Crystal & Space group & System & Functional & Result \\
\hline
orthorhombic barium orthosilicate & Pnma & under biaxial strain of +0.75% in the (010) plane & PBEsol & longest distance from Ba to its first shell of neighbours 2.867 Å; strain normal to the (010) plane -0.582 % \\
orthorhombic Ba4AlFeNb2O12 & Amm2 & - & PBE & longest distance from Ba to its first shell of neighbours 3.078 Å \\